* AuCu3-type YIn3, monocrystalline, zero surface specularity, mean over crystallographic orientations: RPBE + a Boltzmann size-effect model (remark: not checked against measurements; its bulk resistivity comes from a calculation that missed its lab check) line resistivity at 295 K (5 nm CD, aspect ratio 1) 38.5 μΩ-cm, line resistivity at 295 K (10 nm CD, aspect ratio 1) 26.7 μΩ-cm, line resistivity at 295 K (20 nm CD, aspect ratio 1) 20.7 μΩ-cm, line resistivity at 295 K (50 nm CD, aspect ratio 1) 17.3 μΩ-cm
* amorphous HfO2 with 6.7 OH per nm², full inhibitor layer of bis(dimethylamino)dimethylsilane (bound by SiMe2(NMe2)2 + H* → SiC4H12N* + C2H7N), 1.19 nm² cell, 1.7 molecules per nm²: r²SCAN+rVV10 (remark: one patch of a glass that a learned potential made; sensitive to the site; the full layer is bonded otherwise than a lone molecule) diameter of the largest gap after removing the most weakly bound molecule 8.4 angstrom, fraction of surface area covered by the molecules' vdW spheres 0.65, D_max of the openings in the layer 3.9 angstrom, mean thickness of the molecular layer, from the surface to each molecule's top atom 3.8 angstrom
* the gas-phase dissociation InMe2(acac) → InMe2 + acac, acac: acetylacetonato: ωB97M-V//ωB97X-D3(BJ) (remark: not checked against measurements) bond dissociation energy D_0 4.11 eV
* CH2CHCHC/Al3Sc(111) with mixed Al/Sc termination: r²SCAN+rVV10//rev-vdW-DF2 (remark: the same calculation in rev-vdW-DF2 missed its lab check) energy of formation from CH4(g) and H2(g) 4.70 eV
* wurtzite AlN in P63mc, no. 186, platinum-on-aluminum substitution: r²SCAN with HSE06 band edges (remark: a charge may not be stable) maximum stable charge state, q_max 3 e
* the gas-phase reaction WF2(OH)4 → WF(OH)4 + F: ωB97M(2)//PBE0-D3(BJ) bond dissociation enthalpy (BDE) at 298 K 446.1 kJ mol⁻¹
* bare Mo(110), reaction Mo(NMe2)4 → C8H23MoN4* + H* (by C-H scission; Mo(NMe2)4 = tetrakis(dimethylamido)molybdenum), 1.12 nm² cell: optB88-vdW//r²SCAN+rVV10 (remark: r2SCAN+rVV10 missed its lab check on barriers; other bonds change too) transition-state energy relative to the separated reactants -3.42 eV
* quartz (SiO2) in P3221, no. 154, germanium–germanium complex (Ge_{Si}–Ge_{Si}), charge -1, spin 1/2, about C1 symmetry, nucleus: O with 1 Si at 1.60 Å and 1 Ge at 1.75 Å, 3.31 Å from the atom with the most spin: PBEsol on HSE06 geometries (remark: this charge is never the stable one) ¹⁷O isotropic hyperfine coupling constant -48.9 MHz, anisotropic ¹⁷O hyperfine coupling constant b (A∥ = a + 2b) -2.01 MHz, electric quadrupole interaction constant eQV_zz/h of O-17 -6.39 MHz, Voronoi atomic spin population ρ 0.035 electrons
* dissociative ionization of gaseous MnF by electron impact to give Mn + F⁺ + 2 e⁻: B2GP-PLYP-D3(BJ)//ωB97X-D3(BJ) (remark: not checked against measurements) minimum energy thermochemically required for the reaction at 0 K 21.87 eV
* gas-phase dissociative ionization e⁻ + SiH2(SMe) → SiH2⁺ + SMe + 2 e⁻: CCSD(T)//ωB97X-D3(BJ) (remark: not checked against measurements) minimum energy thermochemically required for the reaction at 0 K 11.79 eV
* gaseous WF5(NEt2), name: (diethylamido)pentafluorotungsten: ωB97M-V//ωB97X-D3(BJ) (remark: the ion is at best metastable) ΔE_relax (cation, neutral geometry → cation geometry) -0.92 eV
* Sr10Al4Si6O in Immm, no. 71, r2SCAN-optimized geometry with lattice parameters a < b < c: r2SCAN meta-GGA ρ₀λ product along a (constant mean free path approximation) 40.1 ×10⁻¹⁶ Ω m², ρ₀λ product along b (constant mean free path approximation) 1550 ×10⁻¹⁶ Ω m², ρλ along the c axis at constant λ 1170 ×10⁻¹⁶ Ω m², resistivity × mean free path (constant MFP, based on direction-averaged conductivity) 113 ×10⁻¹⁶ Ω m²
* costibite CoSbS in Pmn21, no. 31, r2SCAN-optimized geometry with lattice parameters a < b < c: r2SCAN meta-GGA (remark: its Fermi surface is small, so slight doping could change this greatly; it has a gap, or nearly one, in some functional, so may be no metal) G/A (ballistic) across (001) 0.0137 ×10¹⁵ S/m², G/A (ballistic) across (100) 0.0160 ×10¹⁵ S/m², G/A (ballistic) across (010) 0.0122 ×10¹⁵ S/m², G/A (ballistic) across (110) 0.0150 ×10¹⁵ S/m², G/A (ballistic) across (101) 0.0155 ×10¹⁵ S/m², G/A (ballistic) across (011) 0.0125 ×10¹⁵ S/m²
* gas-phase ion-pair formation e⁻ + Cu(acac)(CO) → Cu(acac)⁻ + CO⁺ + e⁻, acac: acetylacetonato: PBE0-D3(BJ)//ωB97X-D3(BJ) (remark: not checked against measurements) minimum energy thermochemically required for the reaction at 0 K 15.21 eV
* Hf0.5Zr0.5O2:Ti (Pca2₁, Ti on 6.25% of cation sites), (001) film, +1% biaxial strain, Hf15Zr15Ti2O64 SQS cell, homogeneous polarization switching with polar and spacer layers interchanged: r²SCAN+rVV10 volume per cation site at the transition state 34.02 Å³, calculated band gap (at the transition state) 3.09 eV
* an isolated pair of neutral N and Pt atoms, lowest electronic state found, classical scattering by the repulsive part of the potential, by centre-of-mass energy: scalar-relativistic CCSD(T) (remark: not checked against measurements) diffusion cross section at 100 eV 2.70 Å², diffusion cross section at 300 eV 1.70 Å², diffusion cross section at 1000 eV 0.896 Å², diffusion cross section at 3000 eV 0.428 Å²
* zircon-type HfSiO4, missing hafnium atom, total magnetic moment 0 μB for q = -2 and 1 μB for q = -3: r²SCAN + one-dimensional multiphonon theory with HSE06 coupling (remark: a lower electronic state was found; one charge is never the lowest (negative U); less sure for a partly filled level; the carrier changes its orbital on the way; one vibration describes it poorly; from an extrapolated curve; near or past the s-wave limit, so it only shows fast capture; such values missed their lab check badly, and real capture can be far faster) σ_p (direct multiphonon, 300 K, q = -3) 2.7e-13 cm²
* gaseous Rh(MeCp)(C4H6), name: (butadiene)(methylcyclopentadienyl)rhodium: binary-encounter-Bethe (BEB) theory on Hartree-Fock orbitals with an ωB97M-V threshold (remark: not checked against measurements; Hartree-Fock's electronic state may differ from DFT's) electron-impact ionization rate constant (Maxwellian EEDF, T_e = 2 eV) 1.4e-15 m³/s, electron-impact ionization rate constant (Maxwellian EEDF, T_e = 3 eV) 8.1e-15 m³/s, electron-impact ionization rate constant (Maxwellian EEDF, T_e = 5 eV) 4.3e-14 m³/s, electron-impact ionization rate constant (Maxwellian EEDF, T_e = 10 eV) 2e-13 m³/s
* a-Ga-Zn-O (cation ratio Ga:Zn = 5:1), H atom (neighbours Ga at 1.57 Å (which has 3 O); nearest O at 2.26 and 2.42 Å) at an O vacancy holding one H (charge 0; as H on metal; the missing O was bonded to 2 Ga and 1 Zn; nearest metals Ga at 1.7 Å, Ga at 1.8 Å, Zn at 2.4 Å, Ga at 2.9 Å and Ga at 3.1 Å): r2SCAN meta-GGA (remark: a learned potential made the glass; this form is never the stable one in HSE06) N_s↑ − N_s↓ in the atom's PAW sphere 0.001 electrons
* gas-phase DI channel e⁻ + GeBr3I → 2e⁻ + GeBr2I⁺ + Br: PBE0-D3(BJ)//ωB97X-D3(BJ) (remark: not checked against measurements) minimum energy thermochemically required for the reaction at 0 K 10.92 eV
* 4H-SiC in P63mc, no. 186, calcium-on-silicon substitution, 4H polytype, quasicubic silicon site, -2 charge state, defect density 1 × 10²⁰ cm⁻³, without phonon-electron scattering: PBEsol (partly with r²SCAN force constants) + T-matrix and Boltzmann transport (remark: the same calculation in r2SCAN missed its lab check on dopants that give free carriers; from a small supercell, whose images affect the defect strongly) mean rate of pure mass-difference scattering of phonons by defects at 2 THz 0.016 ns⁻¹, mean rate of pure mass-difference scattering of phonons by defects at 3 THz 0.087 ns⁻¹, mean rate of pure mass-difference scattering of phonons by defects at 4 THz 0.32 ns⁻¹, mean rate of pure mass-difference scattering of phonons by defects at 6 THz 2.7 ns⁻¹, mean rate of pure mass-difference scattering of phonons by defects at 8 THz 21 ns⁻¹, mean rate of pure mass-difference scattering of phonons by defects at 12 THz 18 ns⁻¹
* amorphous In-Ga-Zn oxide (In:Ga:Zn = 1:1:4), O atom (bonded to 1 In and 3 Zn; 3.35 Å from the defect) at an O vacancy holding one H (charge -1; as H on metal; the missing O was bonded to 1 Ga and 3 Zn; nearest metals Ga at 1.7 Å, Zn at 2.0 Å, Zn at 2.5 Å, Zn at 2.6 Å and Zn at 3.3 Å): LAK on r²SCAN geometries (remark: such values missed their lab check; a learned potential made the glass; it may ionize in a larger cell; metals trap two of the electrons, and in HSE06 such forms are almost never as stable as charge +1; includes a lasting rearrangement of the glass) NQCC C_Q for ¹⁷O 3.94 MHz
* amorphous In-Ga-Zn oxide (In:Ga:Zn = 3:1:2), O atom (bonded to 2 In and 2 Zn; 3.36 Å from the defect) at an O vacancy holding one H (charge -1; as H on metal; the missing O was bonded to 1 In, 1 Ga and 2 Zn; nearest metals Zn at 1.9 Å, Ga at 1.9 Å, Zn at 2.4 Å, In at 3.2 Å and Ga at 3.4 Å): r2SCAN meta-GGA (remark: such values missed their lab check; a learned potential made the glass; it may ionize in a larger cell; metals trap two of the electrons, and in HSE06 such forms are almost never as stable as charge +1) NQCC C_Q for ¹⁷O -1.53 MHz, electric field gradient asymmetry parameter 0.69
* the reaction TiI4(g) + 8 SiH3Cl(g) → TiSi2(s) + 4 SiCl2(g) + 2 SiI2(g) + 12 H2(g): RPBE//rev-vdW-DF2 (remark: this method missed its lab check, putting depositions too far uphill) reaction energy from total electronic energies 7.87 eV, Gibbs free energy of reaction at 200 °C and 1 bar partial pressure of each gas 1.98 eV, Gibbs free energy of reaction at 300 °C and 1 bar partial pressure of each gas 0.89 eV, Gibbs free energy of reaction at 400 °C and 1 bar partial pressure of each gas -0.21 eV